Simulation summary

We ran Boltzmann equation in r2SCAN+D4 on hexagonal GeSb4Te7 and found that its mean width of the phonons, as a share of their frequency, in r2SCAN with dispersion forces at 300 K is 8.0 %.

We ran HSE06 on BaO6Sb2 (P-31m) and found that its calculated least direct gap is 4.99 eV.

We ran r2SCAN on GaN2Ti4 (P6_3/mmc) and found that its density is 5.41 g/cm³, its cohesive energy is 5.81 eV/atom and its states at Fermi level is 0.737 per eV per atom.

We ran r2SCAN on NiNb3Se6 (P6322) and found that its shear modulus is 54 GPa and its Young's modulus is 130 GPa.